DFT results

[LAK on r2SCAN geometries] amorphous InGaZnO₄ with a low mass density of 4.75 g cm⁻³, O atom (neighbours Ga at 1.85 Å (which has 4 O), In at 2.09 Å (4 O), In at 2.39 Å (6 O); 3.19 Å from the defect) at an O vacancy (charge +1; the missing O was bonded to 3 In; nearest metals In at 2.0 Å, In at 2.3 Å, In at 2.4 Å, Ga at 3.3 Å and Ga at 3.7 Å) (remark: not checked against measurements; a learned potential made the glass; this form is never the stable one in HSE06): isotropic ¹⁷O hyperfine coupling = -51.3 MHz, principal ¹⁷O hyperfine value (smallest in size) = -34.9 MHz, principal ¹⁷O hyperfine value (middle in size) = -35.8 MHz, principal ¹⁷O hyperfine value (largest in size) = -83.4 MHz